DFT-HSE06 predicts that TiGe2O6 (P321) has a formation energy of -2.07 eV per atom.
G₀W₀@r2SCAN (with r2SCAN's spin-orbit coupling added) gives TiBiSrO3F3 (Pc, no. 7) a calculated direct QP gap (G₀W₀+SOC) of 5.11 eV and a calculated G₀W₀+SOC gap difference Eg(direct) − Eg(fundamental) of 0.13 eV.
DFT-r2SCAN gives Sc2RuPt (Fm-3m) a density of 9.54 g/cm^3, an E_hull (compound itself excluded from the hull) of 16 meV atom⁻¹, a cohesive energy (E_coh) of 6.03 eV per atom and a density of states at the Fermi level of 0.23 per eV per atom.
DFT-r2SCAN gives Sn3MgAg2Se4S4 (310) (C2/m, no. 12) a surface formation energy of 0.42 J m-2.